crystal  case  method  remark  Y 3d5/2 chemical shift referenced to the substrate's own Y 3d5/2 line [eV]
surface-hydroxylated bixbyite-structured Y2O3(111) bearing 3.1 bridge-bonded OH per nm²  surface Y atom (bonded to 5 O; 1.2 Å below the surface's top heavy atom; one of 3 alike)  HSE06 ΔSCF on r2SCAN+rVV10 geometries  its lab check passed, but had no case like this; less sure for a transition metal in a compound  0.12